With HSE06, we obtain for Fr2AgAu5S4 [P-1] (remark: doubtful: it includes the strain energy of another functional's geometry) an excess enthalpy over a mechanical mixture of P-3m1 FrAg3S2 and P-3m1 FrAu3S2 of -5.747 meV per atom.
Calculations on Au3Ag3Fr2S4 [P-1, no. 2] with BEEF-vdW (remark: doubtful: the cell and its end members may not have kept one structure) yield an excess enthalpy over a mechanical mixture of P-3m1 FrAg3S2 and P-3m1 FrAu3S2 of -8.580 meV per atom.